Calculated properties

According to r2SCAN+rVV10, monoclinic C4H2N3O4Rb (#14) (remark: without LO-TO splitting) has a highest Γ-point phonon frequency of 3044 cm^-1.
At the r²SCAN level, monoclinic CdPb2TeO6 (#15) (remark: without LO-TO splitting) shows a highest Γ-point phonon frequency of 697 cm^-1.
At the r2SCAN+rVV10 level, monoclinic Zn3Sb2 (trizinc diantimonide) (#12) (remark: without LO-TO splitting) shows a highest Γ-point phonon frequency of 235 cm^-1.
At the r2SCAN+U level, monoclinic GeVF5 (#15) (remark: without LO-TO splitting) shows a highest Γ-point phonon frequency of 591 cm^-1.
According to r²SCAN, cubic BeZn3S4 (#215) (remark: without LO-TO splitting) has a highest Γ-point phonon frequency of 490 cm^-1.
According to r2SCAN+rVV10, YbOBr (P4/nmm) (remark: without LO-TO splitting) has a highest Γ-point phonon frequency of 553 cm^-1.
According to r2SCAN+rVV10, monoclinic ZrHfS4 (#12) (remark: without LO-TO splitting) has a highest Γ-point phonon frequency of 332 cm^-1.
At the r2SCAN+U+rVV10 level, monoclinic Ni(NO3)2·2H2O (#14) (remark: without LO-TO splitting) shows a highest Γ-point phonon frequency of 3670 cm^-1.